Simulation summary

Within HSE, Sr₃CaZn₂ in P4/mmm, #123 (remark: doubtful: it includes the strain energy of another functional's geometry) is found to have a formation energy of -0.09 eV/atom.